First-principles data

1. HfO2 (Pca21), N on O's site next to Ta on Hf's site, charge +1, spin 1/2, on the O site with 3 Hf at a mean 2.10 Å, about C1 symmetry, nucleus: N with 1 Ta at 2.00 Å and 2 Hf at 2.25 to 2.26 Å, part of the defect and with the most spin: r²SCAN on HSE06 geometries (remark: the electron may be partly the host's own; in a test radical the isotropic part was over 25% off the all-electron value) isotropic ¹⁴N hyperfine coupling a 45.4 MHz, axial ¹⁴N hyperfine coupling b (A∥ = a + 2b) 36.9 MHz
2. hydroxylated (101) face of α-cristobalite SiO2 with 4.9 OH nm⁻² present as single silanols, band of the O-H stretch of OH bonded to Hf and Si (one mode per cell) at the reacting site before the step O-Hf(OMe)3* + H2O → O-Hf(OH)(OMe)2* + MeOH (earlier: Hf(OMe)4 monomer binds at O-H and loses OMe as MeOH), computational cell 1.6 nm² in area: DFT (PBEsol) (remark: such values missed their lab check in r2SCAN+rVV10) harmonic wavenumber 3490 cm-1
3. Rh(acac)3* -> Rh(acac)2* + acac* on Rh(111), CO precoverage 5.7 per nm², 1.57 nm² cell, acac: acetylacetonate: harmonic transition-state theory on r²SCAN+rVV10//rev-vdW-DF2 (remark: the same calculation in rev-vdW-DF2 missed its lab check on clean surfaces' barriers; the saddle has no imaginary mode on a rigid slab; any barrier to entering the layer is left out; DFT didn't follow the whole path; the slab's lower magnetic state isn't used; may be too fast, as any rise to the separated fragments isn't counted) log10 of the reaction probability per collision from the gas (300 °C, if the layer doesn't block it) 0.0
4. amorphous Ga-Zn-O with Ga:Zn = 2:1, Zn atom (bonded to 4 O; 3.58 Å from the defect) at an O vacancy (charge +2; the missing O was bonded to 3 Ga; nearest metals Ga at 2.5 Å, Ga at 3.3 Å, Zn at 3.3 Å, Zn at 3.4 Å and Ga at 3.5 Å): DFT (r2SCAN) (remark: not checked against measurements; a learned potential made the glass; includes a lasting rearrangement of the glass; without the cell's charged background, about 0.2 eV higher per unit of positive charge; with the core hole its sign may differ) initial-state Zn 1s binding-energy shift (relative to its element's mean in the defect-free film) 0.11 eV, initial-state Zn 1s binding-energy shift (relative to the same atom without the defect) 0.28 eV
5. single Hf adatom at a close-packed step of Nb(110): r²SCAN+rVV10 (remark: this method missed its lab check on barriers; the program warned about an electronic state; the slab's magnetism may be an artefact) hopping barrier on the upper terrace 0.219 eV, barrier for descending the step by a hop, from its upper edge 1.461 eV, Ehrlich-Schwoebel barrier by a hop (descent saddle less terrace saddle) 1.218 eV, Ehrlich-Schwoebel barrier by exchange (descent saddle less terrace saddle) 0.232 eV
6. p(2×2) asymmetric-dimer phase of bare Ge(100), band of the rock of CH3 bonded to N (the 2nd highest in wavenumber of 4 such; one mode per cell) at the reacting site after the step SiMe3(NMe2) → SiMe3* + NMe2*, computational cell 1.3 nm² in area: r²SCAN+rVV10 (remark: the product may have lower forms) harmonic wavenumber 1145 cm-1, harmonic wavenumber with D in place of H 920 cm-1
7. Mo adatom on the C11b MoSi2(103) slab terminated by a plane of Mo and Si atoms, ideal bulk-truncated surface: RPBE (remark: the same calculation in r2SCAN missed its lab check on pure metals' adatoms; its lowest form is Mo on Si's site plus Si adatom; a lower path may exist; this ideal face wouldn't be stable in equilibrium; may not be converged with the cell's size) activation energy of diffusion, formation plus migration (across [010], stoichiometric crystal at 300 °C) 3.43 eV
8. calcium oxide (Fm-3m), (110) surface, 15.2 Å thick slab, stepped cut, 4.79 × 6.78 Å surface cell, topmost Ca atom: DFT (r2SCAN) Bader charge 1.53 e, shortest Ca-O distance 2.245 Å
9. In2O3 in the amorphous phase, In atom (with a share of the trapped electrons; neighbours O at 2.16, 2.22, 2.27 and 2.33 Å; nearest metal In at 2.83 Å; 3.34 Å from the defect) at interstitial H (charge -1; as a hydroxyl; nearest metals In at 2.5 Å, In at 2.6 Å, In at 2.8 Å, In at 2.8 Å and In at 3.0 Å): DFT (r2SCAN) (remark: such values missed their lab check, which had only other elements; a learned potential made the glass; it may ionize in a larger cell; metals trap two of the electrons, and in HSE06 such forms are almost never as stable as charge +1; includes a lasting rearrangement of the glass) quadrupole coupling C_Q of ¹¹⁵In -206 MHz, field-gradient asymmetry η 0.35
10. amorphous oxide with a metal composition of In:Ga:Zn = 2:3:1, O atom (bonded to 2 Ga and 1 Zn; 2.65 Å from the defect) at an O vacancy (charge +2; the missing O was bonded to 1 In, 2 Ga and 1 Zn; nearest metals Zn at 2.2 Å, Ga at 2.3 Å, Ga at 2.3 Å, In at 2.5 Å and Ga at 3.3 Å): DFT (r2SCAN) (remark: such values missed their lab check; a learned potential made the glass; includes a lasting rearrangement of the glass) quadrupole coupling C_Q of ¹⁷O 5.17 MHz, field-gradient asymmetry η 0.86
11. amorphous Ga-Zn-O with Ga:Zn = 1:2, O atom (bonded to 1 Ga and 2 Zn at 1.83 to 1.99 Å), quenched structure 7, no defects: HSE06 on r²SCAN geometries (remark: such values missed their lab check; a learned potential made the glass) quadrupole coupling C_Q of ¹⁷O 3.97 MHz
12. gas-phase dissociative electron attachment e⁻ + Sb(SiMe3)Cl2 → Sb(SiMe3)Cl⁻ + Cl: ωB97M-V//ωB97X-D3(BJ) (remark: not checked against measurements) thermochemical threshold energy at 0 K 1.57 eV
13. single oxygen vacancy with an added SH unit near the amorphous Al2O3/amorphous InGaZnO4 heterointerface, depth in a-Al2O3 = 0.6 Å, relative to interface 1: HISS (remark: one site in one model; a lower structure may be missing; the passivant doesn't stay bonded at the defect; its depth differs with its charge; not checked against measurements) binding energy (positive if bound) relative to a free SH radical (charge +2 before and after) -0.84 eV
14. bare RuAl(110), ordered monolayer of the phosphonic acid C6H2F5O3P (R-PO(OH)2 → RPO3H* + ½ H2, R = pentafluorophenyl), 3.19 molecules per nm², 2 per cell: r²SCAN+rVV10 on rev-vdW-DF2 geometries (remark: not checked against measurements; r2SCAN+rVV10's magnetism here may be an artefact) reaction energy per molecule (from the uncoated surface and the gas, negative if favourable) -2.48 eV, work function of the uncoated surface 4.82 eV
15. S on N's site with added H near the interface of Si3N4 on the polar faces of GaN, 3.9 Å into the GaN from interface 1, the Ga face, (0001), of GaN against Si3N4: HISS (remark: one site in one model; shallow levels aren't counted) stable charge with the Fermi level at the VBM of GaN 2 e, stable charge with the Fermi level at the CBM of GaN 0.00 e
16. bare Ru(0001), band of the Ru-O stretch of O bonded to Mo and Ru (mixed with the Mo-Cl stretch of Cl bonded to Mo; the higher in wavenumber of 2 such; one mode per cell) at the reacting site after the step MoO2Cl2 → MoO2Cl* + Cl*, 1.0 nm² cell: DFT (PBEsol) (remark: the product may have lower forms) mean length of the stretching bonds 2.046 Å
17. reaction Ir(C2H4)2(Cp)* → Ir(C2H4)(Cp)* + C2H4* on Ir(211) precovered with 7.7 NH per nm², slab area 1.82 × 10⁻¹⁴ cm² per cell: harmonic transition-state theory on RPBE//rev-vdW-DF2 (remark: an adsorbate's ring lies on the surface, and has nearly left its metal; the barrier may be too high, as the path starts above the reactants' lowest state; DFT didn't follow the whole path; may be too fast, as any rise to the separated fragments isn't counted; the reactant is unbound in this method, so this means little) log10 of the forward rate constant in s⁻¹ (200 °C) 12.6, log10 of the forward rate constant in s⁻¹ (300 °C) 12.7, log10 of the forward rate constant in s⁻¹ (400 °C) 12.8
18. amorphous Ga-Zn oxide (Ga:Zn = 5:1), Ga atom (with a share of the trapped electrons; neighbours O at 1.88, 1.90 and 1.97 Å; nearest metal Ga at 2.49 Å; 1.21 Å from the defect) at an O vacancy (charge 0; the missing O was bonded to 3 Ga; nearest metals Ga at 1.2 Å, Ga at 1.7 Å, Ga at 2.6 Å, Ga at 3.1 Å and Ga at 3.1 Å): DFT (r2SCAN) (remark: a learned potential made the glass; includes a lasting rearrangement of the glass) gain of s electrons in the atom's sphere (relative to the same atom without the defect) 0.08
19. N-doped Pca2₁ HfO2 with N substituting on 3.12% of the anion sublattice and compensating O vacancies on 1.56% of O sites, biaxially strained (+2%) (111) film, Hf32O61N2 cell, single-domain reversal with O anions crossing the cation planes, through the Pbcm structure: HSE06 on r²SCAN+rVV10 geometries (remark: not checked against measurements) switching barrier 208.5 meV per formula unit
20. GaAlAs2 (space group P-4m2) with 6.25% of the As atoms replaced by O (1.4×10²¹ cm⁻³), ordered alloy, periodic array of neutral dopants, at the undoped r2SCAN lattice, site symmetry mm2, no spin-orbit coupling: TASK on r²SCAN geometries (remark: not checked against measurements; another form is close in energy, and other methods may prefer it) theoretical mean energy of the lowest majority-spin impurity band in the gap (above the valence band edge) 1.00 eV, theoretical bottom of the lowest majority-spin impurity band in the gap (above the valence band edge) 0.67 eV, theoretical top of the lowest majority-spin impurity band in the gap (above the valence band edge) 1.10 eV, filling of the lowest majority-spin impurity band in the gap 100 %, share on O of the lowest majority-spin impurity band in the gap 8 %, share on O's neighbors of the lowest majority-spin impurity band in the gap 43 %
21. HfSiO4 glass, reaction Si-O + HBr → Si-Br + H-O of one molecule with one Si-O bond, one site chosen for a low-lying TS, bond length 1.61 Å, attacked Si neighbors: 4 O, leaving O neighbors: 1 Si + 1 Hf, Si–O–Hf angle: 109°: PBE0-D3(BJ) on r²SCAN+rVV10 geometries (remark: a learned potential made the glass) theoretical gap of the cell at Γ (before the molecule comes) 6.72 eV
22. orthorhombic strontium bismuth tantalate (Cmc21), Er_{Bi} defect: hybrid DFT (HSE06) (remark: a further charge may be stable) only stable charge 0.00 e
23. third transition state in the aqueous cleavage of the Si-O bond of SiF3-OHf(OH)3 (a cluster model of a silicate of Hf) by HF with H3O⁺, 3 further explicit waters, etchant at 1 mol/L, its parts already together, associative path; at this point: Si-O forms: B3LYP-D4/C-PCM Si-O distance (bond to the leaving group) 1.725 Å, magnitude of the imaginary frequency 83 cm-1, Si-O distance (forming bond) 2.909 Å, angle between the forming bond and the bond to the leaving group 72 degrees
24. H-decorated O vacancy near the interface of amorphous HfO2 on amorphous InGaZnO4, depth in a-InGaZnO4 = 2.0 Å, relative to interface 2: HISS (remark: one site in one model; a nearby site is lower; a lower state of another sort isn't counted; a lower structure may be missing; the passivant doesn't stay bonded at the defect; includes a wider rearrangement of the stack; its depth differs with its charge; not checked against measurements) binding energy (positive if bound) relative to a free H atom (Fermi level at the VBM of amorphous InGaZnO4) 5.88 eV, binding energy (positive if bound) relative to a free H atom (Fermi level at mid-gap of amorphous InGaZnO4) 4.11 eV
25. the reaction SiBr2Cl* → SiBrCl* + Br* on Sc/Si-terminated ScSi(010) (axes c < a < b): harmonic transition-state theory on rev-vdW-DF2 (remark: this method missed its lab check on barriers; the saddle has no imaginary mode on a rigid slab; the barrier may be too low, as DFT didn't follow the whole path) log10 of the forward rate constant in s⁻¹ (200 °C) 12.2, log10 of the forward rate constant in s⁻¹ (300 °C) 12.2, log10 of the forward rate constant in s⁻¹ (400 °C) 12.3, log10 of the backward rate constant in s⁻¹ (300 °C, per site at unit coverages) 0.8
26. bare Ta(110), C atom (bonded to 3 H and C) of intact adsorbed EtSH, coverage 0.81 per nm²: PBEsol ΔSCF on r²SCAN+rVV10 geometries (remark: not checked against measurements; at best metastable, as a reacted form is lower; a charge-transfer final state, so the main line may lie higher) core-level C 1s binding-energy shift (relative to C bonded to 3 H and C in gaseous EtSH, after adding the adsorbate-free surface's work function) -0.89 eV
27. freestanding graphene, recoil ejection of C from the surface, kick along the outward normal to the outermost C, 3 C-C bonds to the surface, 3.91 nm² cell at 0 K: PBEsol on r²SCAN geometries (remark: the same calculation in r2SCAN missed its lab check on differences between elements' cohesive energies; may be of another electronic state than r2SCAN's) frozen-atom removal energy (to take neutral C far away with every atom frozen) 16.23 eV
28. amorphous In-Zn oxide (In:Zn = 1:3), O atom (bonded to 2 In and 2 Zn; 3.35 Å from the defect) at an O vacancy holding one H (charge -1; as H on metal; the missing O was bonded to 2 In and 2 Zn; nearest metals Zn at 2.1 Å, In at 2.2 Å, In at 2.3 Å, Zn at 2.8 Å and Zn at 3.0 Å): DFT (r2SCAN) (remark: not checked against measurements; a learned potential made the glass; it may ionize in a larger cell; metals trap two of the electrons, and in HSE06 such forms are almost never as stable as charge +1; without the cell's charged background, about 0.2 eV higher per unit of positive charge; with the core hole its sign may differ) initial-state O 1s binding-energy shift (relative to its element's mean in the defect-free film) 0.07 eV, initial-state O 1s binding-energy shift (relative to the same atom without the defect) -0.09 eV
29. Zr/1H-MoSe2 free-standing monolayer with a four-Se vacancy cluster made of two adjacent empty columns (one Zr atom): r²SCAN+rVV10 (remark: not checked against measurements; leaving the opening costs more) barrier to pass through the sheet from where it lands 0.75 eV
30. additional hafnium atom in the amorphous Ti35Al15N50 matrix, relaxed from the largest voids, site-averaged: DFT (r2SCAN) (remark: this method missed its lab check; a learned potential made the glass; other atoms move most in some hops; an estimate, as the glass settled further at some sites; single hops understate the barrier to diffusion) solution energy at the easiest hop's saddle (against bulk Hf) 1.05 eV
31. 2-atom antimony cluster supported on monolayer PtSe2 in the 1T phase, unreacted on the surface: rev-vdW-DF2 (remark: the same calculation in r2SCAN+rVV10 missed its lab check) energy of the heaped or upright form less the flat-lying form 0.23 eV
32. MgO (Fm-3m), Os on Mg's site, charge +2, spin 1, about D4h symmetry, nucleus: O with 6 Mg at 2.09 to 2.13 Å, 3.62 Å from the atom with the most spin, mean of 8 alike: r²SCAN on HSE06 geometries quadrupole coupling eQVzz/h of ¹⁷O 0.08 MHz, net spin on the atom (in its Voronoi cell) 0.001 electrons